intermetallic Mg₃ZnHf₄Co₆ in Pm
functional: PET-OMat-S (machine-learned potential)
lowest Γ-point phonon frequency excluding acoustic modes (imaginary reported as negative): 72.02 cm-1